diffusion of the pair of substitutional S and a vacancy on Al sites along the Σ5 (310)[001] symmetric tilt grain boundary in CsCl-type NiAl; r²SCAN (remark: not checked against measurements; the defect's lowest form includes an antisite, and might come apart); ΔE$_{seg}$ (reference: same defect in bulk NiAl, negative = segregation favored): -1.87 eV